First-principles data

[HSE06] AgCuGa4 (P4/mmm) (remark: doubtful: it includes the strain energy of another functional's geometry): formation energy = -0.01 eV per atom
[LDA] In4PbGe3Te4 (Pm) (remark: doubtful: it includes the strain energy of another functional's geometry): formation energy = -0.13 eV per atom
[PET-OMAD-S (machine-learned potential)] Nb3W2Mo3 (P-1): formation energy = -0.10 eV per atom
[r2SCAN] TaNb3N4 (tantalum niobium nitride) (Pmm2): formation energy = -1.34 eV per atom
[r2SCAN] A15 Ta3Pt: formation energy = -0.45 eV per atom
[PBEsol] Cu2HgIn2S5 (copper mercury indium sulfide) (Cm): formation energy = -0.45 eV per atom
[PET-OMAD-S (machine-learned potential)] Mo4GaGeC2 (P-6m2): formation energy = -0.17 eV per atom
[HSE06] Pb3Zn2S5 (lead zinc sulfide) (C2/m): formation energy = -0.57 eV per atom
[r²SCAN+rVV10] Rh-Pt compound Rh3Pt (P4/mmm) (remark: doubtful: it includes the strain energy of another functional's geometry): formation energy = -0.02 eV per atom
[MACE-MPA-0 (machine-learned potential)] FeCu4Se3S (Cm): formation energy = -0.20 eV per atom
[MACE-MPA-0 (machine-learned potential)] Ag3PO4 (R3c): formation energy = -1.21 eV per atom [observed: Ag3PO4 (cubic, P-43n): formation enthalpy = -990 kJ/mol (298 K)]
[LDA] Sc5As4Se (I4/m) (remark: doubtful: it includes the strain energy of another functional's geometry): formation energy = -1.58 eV per atom
[r2SCAN] perovskite SrIrO3: formation energy = -1.79 eV per atom
[r²SCAN+D3(BJ)-ATM] V-Cu compound VCu2 (I4/mmm): formation energy = 0.09 eV per atom
[HSE06] KRb3Cu2Au2Cl4Br8 (P-4m2): formation energy = -1.07 eV per atom
[r2SCAN] BaSrCa2Zn2N4 (Amm2): formation energy = -0.68 eV per atom